rhombohedral ordered Mg₀.₂Zn₀.₈S₀.₆Te₀.₄ (R3m)
functional: LDA
remark: doubtful: it includes the strain energy of another functional's geometry
E_form: -0.59 eV atom⁻¹

Sn2S3 (P21/m), sheet, 1 layer
functional: r²SCAN+rVV10
VBM depth below vacuum: 5.89 eV
experiment: Sn2S3 (Pnma): ionisation energy = 4.66 eV (single crystal, 300 K, XPS)

tetragonal RhW (P4/mmm)
functional: GGA-PBEsol
density of electronic states g(E) within roughly 0.2 eV on either side of the Fermi level: 0.485 states/eV per atom
mean Fermi speed: 7.307 10⁵ m/s

β-SrCN2 (R-3m), (10-10) surface, 4.6 Å film
functional: r²SCAN
conduction band minimum below the vacuum level: 2.12 eV

Mg2ZnO3 (P-3m1), Bi substituting for Zn, 1 in 4
functional: GGA-PBEsol
substitution energy E_sub: 4.56 eV

monoclinic Si₆GeSn₅ (Cm)
functional: GGA-PBEsol
density of electronic states g(E) within roughly 0.4 eV on either side of the Fermi level: 0.129 states/eV per atom

tetragonal TaFr₂OCl₅ (I4mm), (100) facet, slab thickness = 14.2 Å
functional: HISS
computed band gap: 4.78 eV

PbFAt, substitutional Sb on the Pb site (Sb_Pb) in a sheet, substitution level 1/8
functional: GGA-PBEsol
total spin magnetic moment of the cell: 1 Bohr magnetons
largest atomic spin magnetic moment: 0.322 Bohr magnetons

Ta5Mo (Cmmm)
functional: PET-OMAD-S (machine-learned potential)
E_form: -0.05 eV atom⁻¹

orthorhombic Mo₄W₃Ta (Pmmm)
functional: GGA-PBEsol
density of electronic states g(E) within roughly 0.4 eV on either side of the Fermi level: 0.474 states/eV per atom

Na₃H₂I, slab model of the (100) surface, about 9 Å thick, orientation given in the ordered crystal's axes, with silver in place of the outermost sodium
functional: GGA-PBEsol
thickness between the outermost atoms: 6.813 Å
nearest-neighbour distance from a substitution site to the rest of the slab: 1.772 Å

Hf2Se3 (P-31c), neutral Hf interstitial, 40-atom cell, Hf-rich
functional: GGA-PBEsol
formation energy E_f: 0.47 eV

tetragonal ZrHf₄CN₄ (I4mm), substitutional S on the N site (S_N) (site 1 of 4), substitution level 1/20
functional: r²SCAN+D3(BJ)-ATM
density of electronic states g(E) within roughly 0.4 eV on either side of the Fermi level: 0.260 states/eV per atom

AuCu2GaS4 (I-42m), neutral S interstitial, 32-atom cell, from the pure elements
functional: r²SCAN
formation energy E_f: 1.31 eV

In6AlAs6Sb (R3m)
functional: GGA-PBEsol
computed energy gap between occupied and unoccupied states: 0.000 eV

monoclinic Zn₁₂CoMg (C2/m), (110) facet, slab thickness = 11.7 Å
functional: HISS
work function Φ: 4.35 eV